DFT results

| crystal | space group | method | remark | computed offset of the absorption onset above the band gap [eV] | direct absorption onset at α = 10 μm⁻¹ [eV] | α at 589 nm (direct transitions only) [per μm] | maximum theoretical PV efficiency for a 0.5-micrometer-thick absorber (direct absorption only) [%] |
|---|---|---|---|---|---|---|---|
| monoclinic NpLi2SbTe4 | P2/m, #10 | r²SCAN+rVV10 shifted to the HSE06 gap | - | 0.40 | 2.22 | 7.0 | 23.2 |
| tetragonal PdCs2H2 | I4/mmm, #139 | r²SCAN+rVV10 shifted to the HSE06 gap | - | 0.05 | 2.24 | 0.00 | 19.8 |
| tetragonal NbRb2I5Br | I4mm, #107 | r²SCAN+rVV10 shifted to the HSE06 gap | - | 0.56 | 2.48 | 2.2 | 17.2 |
| orthorhombic CuP4Se4I | Cmce, #64 | r²SCAN+rVV10 shifted to the HSE06 gap | - | 0.19 | 3.06 | 0.00 | 9.1 |
| tetragonal PtCoTeO6 | P42nm, #102 | r²SCAN+U shifted to the HSE06 gap | - | 0.48 | 2.75 | 0.72 | 15.2 |
| tetragonal KCsCl2F2 | I4mm, #107 | r²SCAN shifted to the HSE06 gap | - | 0.11 | 4.90 | 0.00 | 0.0 |
| Cs2HgBr3Cl | Immm | r²SCAN+rVV10 shifted to the HSE06 gap | - | 1.07 | 3.42 | 0.00 | 2.0 |
| In3SbSe6 | P21/m | r²SCAN+rVV10 shifted to the HSE06 gap | - | 0.27 | 1.63 | 22 | 25.4 |
| rhombohedral ThCe3Cs3Te8 | R-3m, #166 | r²SCAN+rVV10 shifted to the HSE06 gap | - | 0.06 | 3.49 | 0.00 | 8.2 |
| monoclinic CoNi2Na2O6 | C2/m, #12 | r²SCAN+U shifted to the HSE06 gap | - | 0.11 | 2.63 | 0.00 | 13.6 |
| rhombohedral Bi3Mg3La | R-3, #148 | r²SCAN+rVV10 shifted to the HSE06 gap | - | 0.34 | 1.65 | 36 | 22.7 |
| Ca4SiBr4 | C2/m | r²SCAN+rVV10 shifted to the HSE06 gap | - | 0.11 | 2.16 | 7.9 | 26.5 |
| orthorhombic AuCsTe | Pmma, #51 | r²SCAN+rVV10 shifted to the HSE06 gap | - | 0.51 | 2.67 | 0.076 | 13.2 |
| monoclinic In3Sc2ErSe6 | C2/m, #12 | r²SCAN+rVV10 shifted to the HSE06 gap | 4f levels left out | 1.07 | 2.28 | 6.0 | 8.2 |
| monoclinic MoNpBa2O6 | C2/m, #12 | r²SCAN+U shifted to the HSE06 gap | - | 0.40 | 2.32 | 2.1 | 18.8 |
| monoclinic TiCrCa2O6 | P21/c, #14 | r²SCAN+U shifted to the HSE06 gap | - | 0.26 | 2.48 | 0.00 | 12.8 |